According to ωB97M-V/SMD//B3LYP-D4 with no outer waters, [Al(C₂H₅NO₂)(OH)(H₂O)₄]²⁺ dissolved in water (octahedral, singlet, ligand bound by 1 carboxyl O, protonated at amine N; ligand, in any protonation state: glycinate) has a HOMO energy of -10.903 eV, an E_LUMO (possibly a diffuse state) of 0.364 eV, a continuum solvation free energy ΔG_solv of -892.4 kJ/mol and a dipole moment (origin at the center of mass) of 3.28 D.
At the ωB97M-V/SMD//B3LYP-D4 with no outer waters level, [ReO₃(H₃SiO₄)(H₂O)₂] in water (distorted octahedral, singlet, ligand bound by 1 O, protonated at O ×3; ligand, in any protonation state: silicate) shows a HOMO energy of -11.028 eV, an E_LUMO (possibly a diffuse state) of -0.411 eV, a continuum solvation free energy ΔG_solv of -170.5 kJ/mol and a molecular dipole moment of 13.52 D.